Calculated properties

*CH3CH2OH → *CH2CH2OH + *H on CO*-precovered Ru(0001), 9.8 CO* nm⁻², in-plane cell area 1.02 nm² by rev-vdW-DF2 (remark: this method missed its lab check on clean surfaces' barriers) → activation barrier from the adsorbed reactant 1.09 eV, reverse activation barrier from the separately adsorbed products 1.05 eV, energy of the transition state less that on the clean surface, both relative to the gas 0.24 eV
Si2H6* → 2 SiH3* over Br-covered, Si-terminated Mo3Si(110) at an Br density of 7.4 nm⁻², in-plane cell area 1.35 nm² by r²SCAN+rVV10//rev-vdW-DF2 (remark: the same calculation in rev-vdW-DF2 missed its lab check on clean surfaces' barriers; the saddle has no imaginary mode on a rigid slab; the layer rearranges into a higher form than its reference, and a lower one may exist; the saddle is mainly another motion than the bond's breaking) → activation barrier from the adsorbed reactant 3.36 eV, energy of the transition state relative to the gas-phase reactant 3.05 eV
decomposition of surface-bound SiI2CH3 to surface-bound CH3 and SiI2 on silicon-terminated Mo5Si3(110) by RPBE//rev-vdW-DF2 → activation barrier from the adsorbed reactant 1.09 eV
SiH4* → SiH3* + H* step on Si-terminated NbSi2(10-12) at a CH3 precoverage of 7.8 nm⁻², in-plane cell area 1.53 nm² by r²SCAN+rVV10//rev-vdW-DF2 (remark: the same calculation in rev-vdW-DF2 missed its lab check on clean surfaces' barriers; the surface itself rearranges; the layer rearranges into a higher form than its reference, and a lower one may exist; may include a further rebuilding of the surface) → activation barrier from the adsorbed reactant 0.04 eV, reverse activation barrier from the separately adsorbed products 0.73 eV, energy of the transition state less that on the clean surface, both relative to the gas 0.63 eV
the reaction NiCp(NO)* → Ni(cyclo[CCHCHCHCH])(NO)* + H* on Al/Ni-terminated NiAl(110) precovered with 6.4 CH3 per nm², 0.94 nm² cell by r²SCAN+rVV10//rev-vdW-DF2 (remark: the same calculation in rev-vdW-DF2 missed its lab check on clean surfaces' barriers; the layer rearranges into a higher form than its reference, and a lower one may exist) → activation barrier from the adsorbed reactant 2.14 eV, energy of the transition state relative to the gas-phase reactant 0.21 eV, energy of the transition state less that on the clean surface, both relative to the gas 1.19 eV
the reaction CCHCCC* → CCHCC* + C* on Al/Ru-terminated RuAl(110) by optB88-vdW//rev-vdW-DF2 (remark: the same calculation in rev-vdW-DF2 missed its lab check) → activation barrier from the adsorbed reactant 1.08 eV
*SiH(CH3)3 → *Si(CH3)3 + *H on (CH3)3CN*-precovered Mo(110), 2.9 (CH3)3CN* nm⁻², in-plane cell area 1.75 nm² by r²SCAN+rVV10//rev-vdW-DF2 (remark: the same calculation in rev-vdW-DF2 missed its lab check on clean surfaces' barriers; the saddle is mainly another motion than the bond's breaking) → activation barrier from the adsorbed reactant 0.39 eV
bond scission of adsorbed CH2C(O)CHC(O)O that gives CHC(O)CHC(O)O* and H* on rhodium (100) by rev-vdW-DF2 (remark: this method missed its lab check) → activation barrier from the adsorbed reactant 0.79 eV